crystal & symmetry & system & functional & remark & result \\
\hline
CdZnGe$_{2}$As$_{4}$ & I$\bar{4}$ & - & r²SCAN+rVV10 & - & BTE-calculated LTC along the a axis at 300 K using r2SCAN 9.98 W m⁻¹ K⁻¹; b-axis κ$_{l}$ at T = 300 K obtained by solving the BTE with the r²SCAN functional 9.98 W m⁻¹ K⁻¹; r2SCAN BTE lattice thermal conductivity along c at 300 K 10.14 W m⁻¹ K⁻¹; phonon mean-free-path at a normalised accumulated thermal conductivity of 0.5 at 300 K (Peierls–Boltzmann equation, r²SCAN) 228.7 nm; isotropic average of the lattice thermal conductivity tensor at 300 K without isotopic disorder (phonon Boltzmann equation, r2SCAN meta-GGA) 10.20 W m⁻¹ K⁻¹; τ$_{4ph}$⁻¹/τ$_{tot}$⁻¹ for heat-carrying modes (r2SCAN-BTE, T = 300 K) 10.6 % \\
Dy$_{2}$ZrS$_{5}$ & Pnma & - & r²SCAN+rVV10 & - & lattice contribution to the thermal conductivity at 300 K, maximized over direction (Boltzmann equation, r2SCAN functional) 3.52 W m⁻¹ K⁻¹ \\
TaMn & Pm-3m & - & r²SCAN+DMFT at 600 K with a fixed double counting, paramagnetic, with an assumed rate for phonons & with mostly assumed scattering & DMFT-calculated dc resistivity in the PM phase at 600 K 32 μΩ cm; thermopower S (DMFT, PM phase, 600 K) 0.0 uV/K \\
bismuthinite (Bi$_{2}$S$_{3}$) & - & - & optB88-vdW & - & net magnetization 0.00 Bohr magnetons per atom \\
rock-salt HgSe & - & - & r²SCAN & - & net magnetization 0.00 Bohr magnetons per atom \\
MgZn7O8 & Cm & - & HSE & - & calculated band gap E$_{g}$ 2.80 eV \\
MnFe$_{4}$Si$_{3}$ & Im$\bar{3}$m & - & r²SCAN & - & formation energy -0.25 eV per atom \\
Ag2SnTe2Se & Cmc21 & - & HSE & - & calculated minimum direct band gap 0.54 eV \\
Ag2S & Cmcm & - & r²SCAN+rVV10 & - & net magnetization 0.00 Bohr magnetons per atom \\
RuGa12 & Im-3m & - & r²SCAN & - & defect-free London length λ$_{L}$ calculated with r2SCAN, including the spin-orbit correction if any 42 nm; clean-limit coherence length (r2SCAN, with any SOC correction) 2052 nm; λ$_{ep}$⟨(ħω)²⟩ in r²SCAN, including any correction for spin–orbit coupling 121 meV²; logarithmic average phonon frequency ω$_{log}$ 14.4 meV \\
Cu2ZnGeTe2S2 & P1 & (010) surface & r²SCAN+rVV10 & - & specific surface energy 0.54 J m-2 \\
Pt$_{3}$AuB & P$\bar{6}$2m & - & r²SCAN, harmonic & - & maximum phonon energy ħω_max (r²SCAN) 635 cm-1; min. cell-doubling phonon freq. (r2SCAN, imaginary as negative) 10 cm-1; edge wavenumber ratio ν$_{high}$/ν$_{low}$ for the first gap in the r2SCAN lattice vibration spectrum (1 in the absence of a gap) 1.95; 1D u$_{rms}$(Pt) at 0 K (r2SCAN) 0.03161 Å; average force constant of the Pt atoms from the r2SCAN meta-GGA 177 N/m; 1D u$_{rms}$(Pt) at 298 K (r2SCAN) 0.085 Å \\